DFT results

formula & space group & system & theory & result \\
\hline
ordered AlP$_{0.5}$Sb$_{0.5}$ & Cm, No. 8 & at the lattice parameters of Ga$_2$PSb & r2SCAN & lowest Γ-point phonon frequency excluding acoustic modes (imaginary reported as negative) 59.41 cm-1 \\
ordered GaTe$_{0.5}$S$_{0.5}$ & P6$_3$mc, No. 186 & (0001) biaxial strain, ε = +0.8% & rVV10 & lowest Γ-point phonon frequency excluding acoustic modes (imaginary reported as negative) 17.13 cm-1 \\
B$_7$N$_6$As & R3m, No. 160 & - & r2SCAN & lowest Γ-point phonon frequency excluding acoustic modes (imaginary reported as negative) 79.87 cm-1 \\
ordered Ba$_{0.5}$Sr$_{0.5}$HfO$_3$ & R3, No. 146 & +2.25% shear, axes [0001] and [11$\bar{2}$0] & PBEsol & lowest Γ-point phonon frequency excluding acoustic modes (imaginary reported as negative) 101.8 cm-1; one-third of the trace of the high-frequency dielectric tensor 4.062; long-wavelength index of refraction (isotropic average) 2.015 \\
ZrMoSe4 & P-6m2 & - & BEEF-vdW & lowest Γ-point phonon frequency excluding acoustic modes (imaginary reported as negative) 11.18 cm-1 \\
Sc3RuAg2 & P4/mmm & +1% uniaxial strain along [001] & PET-OMat-S (machine-learned potential) & lowest Γ-point phonon frequency excluding acoustic modes (imaginary reported as negative) 73.14 cm-1 \\
Mg$_6$GeO$_8$ & Fm$\bar{3}$m, No. 225 & (001) biaxial strain, ε = -3% & PBEsol & lowest Γ-point phonon frequency excluding acoustic modes (imaginary reported as negative) 203.8 cm-1; mean κ$_{lat}$ (T = 300 K) 16.97 W/mK; in-plane (⊥ c) lattice thermal conductivity at room temperature 18.39 W/mK; lattice thermal conductivity κ$_L$ along c at room temperature 14.12 W/mK; directionally averaged lattice thermal conductivity at room temperature without isotope scattering 17.52 W/mK \\
WVSi$_4$ & P4/nmm, No. 129 & - & PET-OMat-S (machine-learned potential) & lowest Γ-point phonon frequency excluding acoustic modes (imaginary reported as negative) 97.04 cm-1 \\
SnPbGe$_4$S$_2$Te$_4$ & Cm, No. 8 & (001) biaxial strain, ε = -1.5% & r2SCAN & lowest Γ-point phonon frequency excluding acoustic modes (imaginary reported as negative) 40.83 cm-1 \\
hexagonal zinc metatitanate & - & [0001] axis strained uniaxially by +0.75% & PBEsol & lowest Γ-point phonon frequency excluding acoustic modes (imaginary reported as negative) 133.2 cm-1; one-third of the trace of the high-frequency dielectric tensor 5.887; long-wavelength index of refraction (isotropic average) 2.426; n$_e$ − n$_o$ -0.228 \\
RuPt5 & Cmmm & - & HSE06 & lowest Γ-point phonon frequency excluding acoustic modes (imaginary reported as negative) 95.06 cm-1 \\
Ge3Si2C3 & Fmm2 & - & HSE06 & lowest Γ-point phonon frequency excluding acoustic modes (imaginary reported as negative) 175.6 cm-1 \\